- ZnO (zinc(II) oxide) [P42/mnm, #136]: HISS+SOC theoretical electronic band gap 3.40 eV; vs experimental value: ZnO (P63mc): band gap = 3.37 eV (300 K)
- Cu1 Ru2 W1 [Fm-3m, #225]: HISS theoretical electronic band gap 0.00 eV
- Li1 O6 Ru1 Y2 [P21/c, #14]: SOGGA (remark: not the ground state) theoretical electronic band gap 0.24 eV
- BiSbSTe2 [Cm]: PBEsol+D3 theoretical electronic band gap 0.37 eV
- Cd4 Mg2 S1 Se1 Te4 [Cm, #8]: LDA theoretical electronic band gap 0.81 eV
- beta-Y2Si2O7 [C2/m], +1.5% biaxial strain in the (100) plane: HSE theoretical electronic band gap 6.57 eV
- Cl1 Hf1 S2 Tl1 [P21/m, #11], uniaxial strain ε = -1.5% along [010]: HISS theoretical electronic band gap 2.53 eV
- ordered CaS0.5Se0.5 [R-3m, #166], +0.75% (0001) biaxial strain: r²SCAN theoretical electronic band gap 2.61 eV
- C1 S1 Sc2 [R3m, #160]: LDA (VWN) (remark: doubtful: the gap is so narrow that the bands may be crossed or inverted) theoretical electronic band gap 0.14 eV
- Cd4 S4 Se1 Zn1 [R3m, #160], +2.4% (0001) biaxial strain: AK13 theoretical electronic band gap 2.53 eV
- Hf3TiO8 [I-42m]: GGA-PBEsol theoretical electronic band gap 3.44 eV
- Ag1 Al1 Zr1 [Amm2, #38]: HSE theoretical electronic band gap 0.00 eV
- P1 Rb3 Se4 [I-43m, #217], with the lattice vectors of Rb3SbSe4: HSE theoretical electronic band gap 2.86 eV
- Bi1 Ge1 Se1 Te2 [C2, #5], -0.5% (001) biaxial strain: LDA theoretical electronic band gap 0.00 eV
- Cd1 Hf1 N2 [R-3m, #166], +1.6% (0001) biaxial strain: HSE theoretical electronic band gap 2.73 eV
- Hf1 Li1 Zn1 Zr1 [P4mm, #99]: LDA theoretical electronic band gap 0.00 eV
- Ag1 H6 Ir1 K1 Na1 [F-43m, #216]: GGA-PBEsol theoretical electronic band gap 2.97 eV
- ordered In0.4Al0.6N [R3m, #160], pressurized to 5 GPa: GGA-PBEsol theoretical electronic band gap 1.02 eV
- Br4 Cl2 K1 Na1 Te1 [C2, #5]: DD-r2SCANH theoretical electronic band gap 4.46 eV
- Ge1 Ru2 Ti1 [Fm-3m, #225]: HSE theoretical electronic band gap 0.72 eV
- Mg2 Mo1 O8 Sc2 W1 [C2/m, #12], uniaxial strain ε = -1.5% along [010]: HSE (remark: not the ground state) theoretical electronic band gap 1.86 eV
- TaGeSi [P4/mmm]: HSE theoretical electronic band gap 0.00 eV; vs experimental value: TaGeSi (phase not stated): band gap = 0 eV (metallic, no gap)
- ordered Sn0.25Si0.75 [P-4m2, #115]: HSE theoretical electronic band gap 0.77 eV
- Ag1 Al1 S1 Te1 [I212121, #24]: rev-vdW-DF2 theoretical electronic band gap 0.97 eV